DFT results

An O atom (bonded to 2 In and 1 Ga at 1.84 to 2.14 Å) in low-density a-InGaZnO₄ (ρ = 5.24 g/cm³) (defect-free, quenched sample 7) was studied in r2SCAN meta-GGA (remark: such values missed their lab check; a learned potential made the glass), where its C_Q(¹⁷O) equals 5.04 MHz and its EFG asymmetry parameter η equals 0.66.